dissociation of adsorbed RuCl(CO)₂ into adsorbed Ru(CO)₂ and Cl on Ru(0001); rev-vdW-DF2; Ru-Cl distance in the transition state (breaking bond) 3.19 Å; magnitude of the transition state's imaginary frequency (rigid slab) 67 cm-1; net Bader charge on the adsorbate in the transition state -0.84 e; zero-point correction to the forward barrier -0.01 eV